Crystal & Symmetry & Case & Functional & Remark & Result \\
\hline
cubic hafnium monocarbide (HfC) & Fm$\bar{3}$m, No. 225 & Ta atom occupying a Hf lattice site & PBEsol on r2SCAN geometries & not checked against measurements & dissolution energy of Ta with elemental bulk Ta and Hf as reference states 0.26 eV \\
hexagonal palladium silicide (Pd$_2$Si) & P$\bar{6}$2m, No. 189 & Cd atom occupying a Si lattice site, most stable of the symmetry-inequivalent sites, chemical-potential limits from the pure elements or the onset of spontaneous vacancies, other compounds neglected & RPBE on r2SCAN geometries & not checked against measurements & dissolution energy of Cd from bulk Cd (Pd-rich) -0.96 eV; dissolution energy of Cd from bulk Cd (Si-rich) 1.03 eV \\
orthorhombic molybdenum mononitride (MoN) & Pnma, No. 62 & V_Mo–Br complex, Br at Mo vacancy, 5 Mo and 6 N neighbours, host N displaced off lattice sites, vacancy formation included, Br$_2$ gas and elemental Mo references & r2SCAN & not checked against measurements; the defect's cell may have distorted, which slightly raises its energy; the small cell strains the trapped impurity, raising its energy & energy of solution ΔE$_{sol}$ (ZPE not included) 6.46 eV; ZPE-corrected solution energy 6.50 eV \\
orthorhombic zirconium disilicide (ZrSi$_2$) & Cmcm, No. 63 & V_Zr–He complex, 10 Si neighboring He, counting the cost of forming the Zr vacancy, chemical potentials from gas-phase He and elemental Zr & RPBE on rescaled r2SCAN geometries & not checked against measurements & energy of solution ΔE$_{sol}$ (ZPE not included) 4.33 eV; heat of solution with the ZPE correction calculated in r2SCAN 4.41 eV \\
additional gallium atom in the amorphous Ta$_2$N matrix & - & optimized from starting points in the largest free-volume pockets, avg. over sites & RPBE on r2SCAN geometries & not checked against measurements; a learned potential made the glass & E$_{sol}$ vs. bulk Ga -0.05 eV \\
cubic cobalt disilicide (CoSi$_2$) & Fm$\bar{3}$m, No. 225 & Y atom occupying a Si lattice site, Δμ$_i$ ≤ 0 and vacancy E$_f$ ≥ 0 as the only bounds on the rich limits, no limits from other compounds & PBEsol on r2SCAN geometries & not checked against measurements & dissolution energy of Y from bulk Y (Co-rich) 1.27 eV; dissolution energy of Y from bulk Y (Si-rich) 2.13 eV \\
cubic zirconium monocarbide (ZrC) & Fm$\bar{3}$m, No. 225 & Mo atom occupying a Zr lattice site, Δμ$_i$ ≤ 0 and vacancy E$_f$ ≥ 0 as the only bounds on the rich limits, no limits from other compounds & r2SCAN & not checked against measurements & dissolution energy of Mo from bulk Mo (Zr-rich) 1.17 eV; dissolution energy of Mo from bulk Mo (C-rich) 0.03 eV \\
hexagonal molybdenum monocarbide (MoC) & P$\bar{6}$m2, No. 187 & interstitial Ag & r2SCAN & not checked against measurements; it pushes an atom of C off its site & E$_{sol}$(Ag) vs. bulk Ag 11.61 eV \\
trigonal tungsten semicarbide (W$_2$C) & P$\bar{3}$1m, No. 162 & Ga atom occupying a C lattice site, lowest-energy inequivalent site & optB86b-vdW on r2SCAN geometries & not checked against measurements & defect formation energy of dissolved Ga, carbon chemical potential from diamond, Ga from its bulk 4.73 eV \\
cubic OsAl & Pm$\bar{3}$m, No. 221 & Hf atom occupying an Os lattice site & PBEsol on r2SCAN geometries & not checked against measurements & dissolution energy of Hf with elemental bulk Hf and Os as reference states 0.07 eV \\
additional rhodium atom in the amorphous Sc$_2$O$_3$ matrix & - & +1 charge state, Fermi level at the middle of the gap, averaged over supercells using the most stable site in each & HSE06 on r2SCAN geometries & not checked against measurements; a learned potential made the glass; the glass settled further in some cells & solution energy relative to a free Rh atom -2.80 eV \\
an extra Au atom in amorphous Ni55W45 & - & relaxed from the largest voids, mean over sites & r2SCAN & not checked against measurements; a learned potential made the glass & E$_{sol}$ vs. bulk Au 0.88 eV \\
interstitial Y atom in amorphous hydrogenated silicon carbonitride, a-SiCN:H, containing 21 at.% H & - & defect charge 0, energetically preferred site of each cell, arithmetic mean over cells & DD-PBE0 on r2SCAN geometries & not checked against measurements; the glass is a bond-switching model; the guest binds to a flaw of the glass in some cells; the glass settled further in some cells & solution energy relative to a free Y atom -5.23 eV \\
a-GeO$_2$ & - & one Ar atom, at the minimum-energy site of one simulation cell, centre 2.97 Å from the closest atom of the guest-free glass, closest contact Ar···O = 3.08 Å & rev-vdW-DF2 on r2SCAN+rVV10 geometries & not checked against measurements; a learned potential made the glass & energy of solution from the gas phase (negative if energetically favourable) -0.15 eV \\
an extra Sn atom in amorphous silicon oxycarbide with 9% C and no H & - & charge +1, Fermi level at mid-gap, mean over cells' lowest sites & DD-PBE0 on r2SCAN geometries & not checked against measurements; the glass is a bond-switching model; the glass settled further in some cells & solution energy relative to a free Sn atom -1.02 eV \\
hexagonal titanium diboride (TiB$_2$) & P6/mmm, No. 191 & Y atom occupying a Ti lattice site, Δμ$_i$ ≤ 0 and vacancy E$_f$ ≥ 0 as the only bounds on the rich limits, no limits from other compounds & RPBE on r2SCAN geometries & not checked against measurements; may not be converged with the cell's size & dissolution energy of Y from bulk Y (Ti-rich) 2.70 eV; dissolution energy of Y from bulk Y (B-rich) -0.40 eV \\